antimonselite (antimony selenide), Pd replacing Sb (Pd_Sb), Wyckoff 4c, CN = 5 (Se), d_avg = 2.84 Å
functional: DD-RSH-CAM
r_min(Pd–Se), charge state q = -3: 2.42 Å
off-centre displacement of the Pd atom at charge -3: 1.41 Å